{"formula": "ScNiLiAl", "sg": "F-43m", "xc": "MS2", "N(E) within ~0.2 eV of EF [states/eV per atom]": 0.857, "Fermi-surface average of vF [10⁵ m/s]": 2.817}
{"formula": "Ta5CoSi2", "sg": "#115", "case": "using the V5CoSi2 cell parameters", "xc": "LAK", "N(E) within ~0.2 eV of EF [states/eV per atom]": 0.432}
{"formula": "MoNi3", "sg": "#194", "xc": "TPSS", "N(E) within ~0.2 eV of EF [states/eV per atom]": 1.053}
{"formula": "NaSn2As2", "sg": "#166", "xc": "DFT (r2SCAN)", "N(E) within ~0.2 eV of EF [states/eV per atom]": 0.299}
{"formula": "LaCoAl6", "sg": "P4/mmm", "xc": "BEEF-vdW", "N(E) within ~0.2 eV of EF [states/eV per atom]": 0.429}
{"formula": "Sc3Sn", "sg": "#221", "xc": "LDA (VWN)", "N(E) within ~0.2 eV of EF [states/eV per atom]": 2.030, "Fermi-surface average of vF [10⁵ m/s]": 1.892}
{"formula": "YScTi2V2Ir4", "sg": "#21", "case": "(001) in-plane biaxial strain of -4.5%, no out-of-plane cell relaxation", "xc": "HISS", "N(E) within ~0.2 eV of EF [states/eV per atom]": 0.397, "energy relative to the unstrained structure [meV/atom]": 108.5, "average in-plane stress (tensile positive) [GPa]": -23.90}
{"formula": "Fe7Al2", "sg": "#164", "case": "at p = 10 GPa", "xc": "DFT (r2SCAN)", "N(E) within ~0.2 eV of EF [states/eV per atom]": 0.521, "spin polarization around the Fermi energy [%]": -25.19, "maximum spin magnetic moment on a single atom [μ_B]": 2.486}